According to r2SCAN+rVV10, Na₄Ce₃PaTe₈ (space group R3̄m) has a Ce magnetic moment of 1.11 μB and a Pa magnetic moment of 1.47 μB.

At the r2SCAN+rVV10 level, Mg2In2Bi (space group P4/mbm) shows a spectral reflectance R(λ) at 450 nm of 79 %, a spectral reflectance R(λ) at 550 nm of 84 %, a spectral reflectance R(λ) at 633 nm of 86 % and a spectral reflectance R(λ) at 650 nm of 87 %.

According to r2SCAN meta-GGA, HfCuAuAl (space group F-43m) has a DOS at the Fermi level (SOC included) of 0.29 per eV per atom.

According to r2SCAN+rVV10, CaLa₂YAs₄ (space group P2/m) has an ε′(633 nm) of 4.0 and an optical dielectric constant (imaginary part, 633 nm) of 6.2.

At the r2SCAN meta-GGA level, Sc₃ZrCu₂ (space group P4mm) shows a spectral reflectance R(λ) at 450 nm of 49 %, a spectral reflectance R(λ) at 550 nm of 57 %, a spectral reflectance R(λ) at 633 nm of 57 % and a spectral reflectance R(λ) at 650 nm of 57 %.

According to r2SCAN meta-GGA, Ni₇Sn₃ (space group C2/m) has an Im ε_inter at ħω = 3 eV of 8.5 and an Im ε_inter at ħω = 5 eV of 11.

At the r2SCAN meta-GGA level, Ba₂Pd₃CuSn₄ (space group P4̄m2) shows a lightness (L*) of 82, a CIE a* of -5, a CIELAB b* (+ yellow, − blue) of 23 and a CIELAB chroma of 24.

According to r2SCAN+U, NaFe(TeO₃)₂ (space group Pbca) has a shortest Te–O distance of 1.86 angstrom, a shortest Fe–O distance of 1.95 angstrom and a shortest Na–O distance of 2.42 angstrom.

At the r2SCAN+rVV10 level, HgIn₂NpBr₆ (space group R3) shows a Np spin moment magnitude (with SOC) of 2.84 μB.

According to r2SCAN+rVV10, Cs3Mg2CdCl9 (space group P-3m1) has an ab-plane effective electron mass of 0.38 m0 and an effective mass of electrons along the crystallographic c axis of 0.44 m0.

At the r2SCAN meta-GGA level, ThCr2Si2-type PrCo₂Si₂ (space group I4/mmm) shows a principal component of the electric field gradient at the cobalt site of -3.16 ×10²¹ V/m², a quadrupole asymmetry parameter for cobalt of 0.65, a magnitude of CQ(Co) of 32.1 MHz, a highest ν_NQR(Co) of 6.57 MHz, a principal component of the electric field gradient at the silicon site of 3.31 ×10²¹ V/m² and a quadrupole asymmetry parameter for silicon of 0.09.

At the r2SCAN+rVV10 level, Rb₂LaPaSe₄ (space group P2/m) shows a calculated E_gap with SO coupling of 0.00 eV.